First-principles data

- rock-salt ScN in Fm-3m, (110) surface, 4.7 Å film: PBEsol density of states within about 0.2 eV of the Fermi level 0.270 states/eV per atom
- (010) In3P2Sb surface in Imm2, slab thickness = 6.4 Å: HSE06 ionization energy 4.9 eV
- α-NaAlO2 in R-3m, (11-20) surface, 5.7 Å film: optB86b-vdW computed band gap 3.5 eV
- Cs2HF in R-3m, (11-20) surface, 4.4 Å film: PBE surface energy 0.2 J/m2
- TaW2Ru9 in P-3m1: PBEsol volume 14 Å³/atom
- Nb2O5 in P2_1/m: PBE+D3(BJ) lattice constant a 6.665 Å, lattice constant b 3.800 Å, lattice constant c 7.087 Å, density 4.918 g/cm³, mean distance to the nearest neighbour 1.831 Å, β of the conventional cell 90.19 °; vs measured: Nb2O5 (phase not stated): density = 4.47 g/cm³
- ordered GeS0.5Se0.5, neutral Se monovacancy (VSe) in a sheet, cell size N_atoms = 32: HSE06@PBE electron affinity 3.3 eV
- ordered Hf0.25Zr0.75O2 in I-42m, neutral O monovacancy (VO) (next to 1 Hf and 1 Zr), cell size N_atoms = 24: HSE06@PBE computed widest gap near the Fermi level 3.536 eV, computed gap between filled and empty levels 1.986 eV
- (11-20) CdHg2S3 surface in P3m1, slab thickness = 8.5 Å: HSE06 ionization energy 6.3 eV
- ordered Hf0.5Ti0.5O2 in Cm, Pd substituting for Ti (PdTi) (6-fold site), 1/8 substitution: HSEsol computed widest gap near the Fermi level 2.648 eV, computed gap between filled and empty levels 2.648 eV; vs measured: Hf0.5Ti0.5O2 (orthorhombic, Pbcn): optical gap = 3.42 eV (film, as deposited, indirect allowed transition, XPS Hf:Ti 0.48:0.52, optical absorption)
- SrTiO3 in Amm2, neutral O monovacancy (VO) (site 2 of 2), relative to the pure elements, supercell of 30 atoms: SevenNet-0 (machine-learned potential) defect formation energy 5.0 eV
- Nb3Bi in Pm-3n: PET-OMat-S (machine-learned potential) volume 20 Å³/atom